First-principles data

With DFT (PBEsol), we obtain for the (100) surface plane of Mn1 P2 Ru1 (Pmn21, No. 31) (film thickness 8.9 Å) (remark: doubtful) a work function Φ of 4.81 eV. With SCAN, we obtain for the (0001) surface plane of 4H-Au (film thickness 16.8 Å) a work function Φ of 5.33 eV. In the lab, Au (phase not stated) shows a work function of 5.1 eV (measured in UHV). Calculations on the (100) surface of YNi2Si2 (I4/mmm) (5.9 Å film) with DFT (PBEsol) yield a work function Φ of 4.19 eV. Calculations on the (11-20) surface plane of C1 Mo1 N1 Ta1 (P3m1, No. 156) (film thickness 4.4 Å) with r2SCAN+SOC yield a work function Φ of 4.01 eV.